| Compound | System | Method | Remark | Result |
|---|---|---|---|---|
| amorphous SiO2 with surface densities of 2.1 OSi(CH3)3 and 2.1 OH per nm² | O atom (in C5H10O2; bonded to H and C; donating an H bond to O) of reacted tBuCOOH (turned into C6H13O2 (with CH3 from the slab, on Si)), at a coverage of 0.69/nm² | PBEsol ΔSCF on r2SCAN+rVV10 geometries | not checked against measurements; one small patch, and a learned potential made the glass; the surface is metastable, as it has a lower form; other products may be lower | core-level O 1s binding-energy shift (relative to O bonded to H and C in gaseous tBuCOOH) -2.74 eV |
| amorphous Al2O3 on amorphous InGaZn4O7 | O atom (bonded to 3 Al at 1.82 to 1.96 Å; 4.5 Å from the defect's centre; 5.3 Å into the amorphous Al2O3 from the interface) at an O vacancy (charge 0; 5.1 Å into the amorphous Al2O3 from the interface) in a stack | HSE06 ΔSCF | atoms' shifts narrowly missed their lab check; one small model of the interface | O 1s binding energy shift relative to the average inside the defect-free amorphous Al2O3 -0.04 eV |
| MgO | substitutional Os impurity at the Mg site, charge 0, atom: O with 5 Mg at 2.05 to 2.10 Å and 1 Os at 2.18 Å, 2.2 Å from the defect | HSE06 ΔSCF on r2SCAN geometries | such values missed their lab check | ΔBE(O 1s) vs. defect-free bulk 0.22 eV |
| all-amorphous La2O3-on-HfO2 stack | O atom (bonded to 3 La at 2.29 to 2.57 Å; 2.2 Å from the defect's centre; 5.2 Å into the amorphous La2O3 from the interface) at an O vacancy (charge +2; 3.5 Å into the amorphous La2O3 from the interface) in a stack | HSE06 ΔSCF | atoms' shifts narrowly missed their lab check; one small model of the interface; includes a wider rearrangement of the stack | O 1s binding energy shift with respect to the same atom without the defect 0.25 eV |